DFT results

Task: estimate the harmonic transition-state theory on optB88-vdW//rev-vdW-DF2 result for the reaction Mo(cyclo[C(CHCH3)CHCHCHCHCH])(PhEt)* → Mo(PhEt)* + cyclo[C(CHCH3)CHCHCHCHCH]* on Mo(111) (PhEt: ethylbenzene) (remark: the same calculation in rev-vdW-DF2 missed its lab check on barriers; the barrier may be too low, as DFT didn't follow the whole path).
Answer: log₁₀ of the forward rate constant kf (s⁻¹) at 200 °C 8.2, log₁₀ of the forward rate constant kf (s⁻¹) at 300 °C 9.0, log₁₀ of the forward rate constant kf (s⁻¹) at 400 °C 9.5 and base-10 logarithm of the per-site reverse rate constant in s⁻¹ at 300 °C and unit coverages 6.1